Calculated properties

We ran PBEsol+D3(BJ) on the (11-20) surface of Al4P2AsSb (space group P3m1) (8.0 Å film) (remark: doubtful: it includes the strain energy of another functional's geometry) and found that its surface energy per unit area is 0.89 J m⁻².